DFT-PBEsol gives Fe5GaIn2 (P4/mmm) a total magnetic moment per atom of 1.33 μB/atom.
DFT-HSE06 predicts that Na2CdSnSSe3 (Cm) has a computed band-gap energy of 1.93 eV.